Simulation summary

LaCu₆In₆ (space group C2/m, No. 12) / r²SCAN / a 10.70 Å / cell length b 9.335 Å / c 5.425 Å
Ta2O5 (space group Pmmn) / PBEsol / a 3.838 Å / cell length b 12.99 Å / c 3.869 Å
VS₂ (space group P6₃mc, No. 186) / r²SCAN+rVV10 / a 3.179 Å / c 11.83 Å
fluorite-type PtAl₂, arsenic dopant on a platinum site, site fraction 1/16 / r²SCAN / a 5.915 Å / average nearest-neighbor distance at the 8-coordinate dopant site 2.691 Å / change in average atomic volume 0.558 %
Cd₂ZnS₂Se (space group P1, No. 1) / r²SCAN / a 4.076 Å / cell length b 7.124 Å / c 10.88 Å
Nb₄GeSe₈ (space group F-43m, No. 216) / r²SCAN / a 10.52 Å / calculated density 6.135 g/cc / mean nearest-neighbour distance 2.511 Å / shortest interatomic contact 2.480 Å
Mn₃Pd₄Zn (space group I4/mmm, No. 139), gallium dopant on a zinc site, site fraction 1/4 / r²SCAN / a 4.077 Å / c 14.10 Å / average nearest-neighbor distance at the 12-coordinate dopant site 2.741 Å / change in average atomic volume 0.114 %
ordered In₀.₅Ga₀.₅As (space group R-3m, No. 166) / PBEsol / a 3.892 Å / c 18.81 Å
CdCN₂ (space group I-42d, No. 122) / PBEsol / a 9.727 Å / c 5.652 Å / calculated density 3.787 g/cc / mean nearest-neighbour distance 1.470 Å / shortest interatomic contact 1.232 Å
InSiTe3 (space group P-31m), Sn substituting for Te, 1 in 18 / r²SCAN+D3(BJ) / a 7.083 Å / c 7.165 Å / average distance from the dopant site to its nearest neighbor 2.686 Å / change in average atomic volume -1.140 %
MoVS₃Te (space group P-6m2, No. 187), rhenium dopant on a molybdenum site (next to 6 S), site fraction 1/6 / r²SCAN+D3(BJ) / a 3.252 Å / c 25.07 Å / average nearest-neighbor distance at the 6-coordinate dopant site 2.393 Å / change in average atomic volume -0.782 %
MnBiSe₂Br, slab cut parallel to the (001) plane, around 13 Å in thickness / PBEsol (remark: not the ground state) / a 3.982 Å / cell length b 9.763 Å / mean nearest-neighbour distance 2.630 Å / height difference Δz between the highest and lowest atoms 11.13 Å
FeZnO₃ (space group R-3, No. 148) / r²SCAN / a 5.011 Å / c 13.71 Å
BaMgAg₂In₂ (space group C2/m, No. 12) / r²SCAN / a 8.262 Å / cell length b 4.770 Å / c 8.112 Å
Cr₂Si₂O₇ (space group C2/m, No. 12), tin dopant on a chromium site, site fraction 1/6 / r²SCAN (remark: not the ground state) / a 6.304 Å / cell length b 8.262 Å / c 4.594 Å / average nearest-neighbor distance at the 6-coordinate dopant site 2.293 Å / change in average atomic volume 1.848 %
Hf₂TiV₂S₁₀ (space group P-3m1, No. 164) / r²SCAN+rVV10 / a 3.462 Å / c 28.63 Å
TiV₂Co₉ (space group P4/mmm, No. 123) / PBEsol / a 3.485 Å / c 10.46 Å
Hf₂CN (space group R3m, No. 160), silicon dopant on a carbon site, site fraction 1/7 / r²SCAN / a 3.547 Å / c 17.26 Å / average nearest-neighbor distance at the 4-coordinate dopant site 2.508 Å / change in average atomic volume 3.379 %
RbLiCdSe2 (space group I-4m2) / PBEsol / a 4.296 Å / c 14.18 Å / calculated density 4.602 g/cc / mean nearest-neighbour distance 2.848 Å / average nearest-neighbor distance around Cd (CN = 4) 2.652 Å
Pb₄SSe₂Te (space group Cmmm, No. 65) / r²SCAN / a 8.777 Å / cell length b 12.43 Å / c 4.397 Å
SiAsS (space group P-1) / HSE06+D3 / a 4.407 Å / cell length b 5.834 Å / c 6.241 Å / calculated density 3.127 g/cc / mean nearest-neighbour distance 2.226 Å / avg. interlayer spacing 5.580 Å
CdGeP₂ chalcopyrite, silicon dopant on a phosphorus site, 6.25% Si-doped / r²SCAN / a 5.772 Å / c 10.85 Å / average nearest-neighbor distance at the 4-coordinate dopant site 2.490 Å / change in average atomic volume 0.562 %
Ti₄Ir₇Si₆ (space group Im-3m, No. 229), magnesium dopant on a titanium site, site fraction 1/8 / r²SCAN / a 7.889 Å / average nearest-neighbor distance at the 12-coordinate dopant site 2.824 Å / change in average atomic volume 0.290 %
Ta3AlC2 (space group P63/mmc) / r²SCAN / a 3.087 Å / c 19.20 Å [experiment: a = 3.09, c = 19.16 Å]
orthorhombic LaTaO₄, cerium dopant on a tantalum site, site fraction 1/4 / PBEsol / a 3.983 Å / cell length b 14.94 Å / c 5.661 Å / average nearest-neighbor distance at the 6-coordinate dopant site 2.197 Å / change in average atomic volume 4.010 %
Hf₅Zr₂N₂ (space group C2/m, No. 12), carbon dopant on a nitrogen site, site fraction 1/8 / r²SCAN / a 10.26 Å / cell length b 4.459 Å / c 7.261 Å / average nearest-neighbor distance at the 6-coordinate dopant site 2.264 Å / change in average atomic volume 0.505 %
Nb2AlC MAX phase (space group P63/mmc), Sn substituting for Al, 1 in 8 / r²SCAN / a 3.117 Å / c 13.98 Å / average nearest-neighbor distance at the 12-coordinate dopant site 3.015 Å / change in average atomic volume 0.999 %
Na₂CaGeCl₆ (space group R3, No. 146), iodine dopant on a chlorine site (site 1 of 2), site fraction 1/24 / HSE06 / a 7.025 Å / c 18.76 Å / average nearest-neighbor distance at the 4-coordinate dopant site 3.031 Å / change in average atomic volume 1.782 %
V₅Se₄ (space group I4/m, No. 87), silicon dopant on a vanadium site (12-fold site), site fraction 1/15 / r²SCAN / a 9.400 Å / c 3.439 Å / average nearest-neighbor distance at the 12-coordinate dopant site 2.618 Å / change in average atomic volume 5.950 %
BaAu₃Ge (space group P4/nmm, No. 129), indium dopant on a gold site (site 1 of 3), 8.33% In-doped / PBEsol / a 6.456 Å / c 5.517 Å / average distance from the dopant site to its nearest neighbor 2.773 Å / change in average atomic volume 1.839 %
LiCu₃TiTe₄ (space group P-43m, No. 215), sodium dopant on a lithium site, site fraction 1/4 / r²SCAN / a 6.130 Å / average nearest-neighbor distance at the 4-coordinate dopant site 2.836 Å / change in average atomic volume 2.151 %
SrPtCu4 (space group P-6m2), Ca substituting for Sr, 1 in 6 / PBEsol / a 5.164 Å / c 4.091 Å / average nearest-neighbor distance at the 18-coordinate dopant site 3.164 Å / change in average atomic volume -0.786 %